one He atom on free-standing monolayer 1H-MoS2 with a hole of one ring (three Mo and three S columns) was studied in HSE06-D3(BJ) on r²SCAN+rVV10 geometries (remark: r2SCAN+rVV10 missed its lab check on the few such cases measured; the empty sheet may be in a higher spin state; partly strain, at r2SCAN+rVV10's lattice constant; this method shows no barrier at that structure), where its Ea for membrane permeation (from the physisorbed state) equals -0.012 eV.